Computed values

Formula; System; Method; Remark; Barrier height from the adsorbed reactant to the transition state [eV]; E_a of the reverse step, with the products adsorbed apart as the reference [eV]; Transition-state energy relative to that on the clean surface, both referenced to the gas phase [eV]
reaction cyclo[C(CHCH3)CHCHCHCHCH]* → cyclo[C(CHCH2)CHCHCHCHCH]* + H* on Ru(0001) precovered with 2.0 CN per nm²; simulation cell of 1.02 nm² in the surface plane; r²SCAN+rVV10//rev-vdW-DF2; the same calculation in rev-vdW-DF2 missed its lab check on clean surfaces' barriers; 0.74; 1.16; -0.08